{"compound": "Rb2Cd8As3P3", "space_group": "P2/m", "method": "PBEsol", "remark": "doubtful: it includes the strain energy of another functional's geometry", "ΔE_mix vs. R-3m RbCd4As3 and R-3m RbCd4P3 [meV/atom]": 2.935}